First-principles data

| compound | case | functional | remark | In 1s binding energy shift without final-state effects, relative to the In average in the defect-free film [eV] | initial-state chemical shift of the In 1s XPS binding energy from the same atom's defect-free value [eV] |
|---|---|---|---|---|---|
| amorphous InGaZnO4 | In atom (neighbours O at 2.08, 2.22, 2.23 and 2.36 Å; H at 1.72 Å; nearest metal Zn at 2.93 Å; 1.72 Å from the defect) at an O vacancy holding two H (charge 0; as two H on metals; the missing O was bonded to 1 In and 2 Ga; nearest metals Ga at 2.0 Å, Ga at 2.0 Å, In at 2.4 Å, Zn at 2.9 Å and Zn at 3.0 Å) | DFT (r2SCAN) | not checked against measurements; a learned potential made the glass; with the core hole its sign may differ | 0.27 | 0.24 |